First-principles data

HfZrC2(100) slab (P4/nmm, No. 129), 6.6 Å thick film / DFT (PBE) / electronic density of states near the Fermi level (within about 0.2 eV) 0.294 states/eV per atom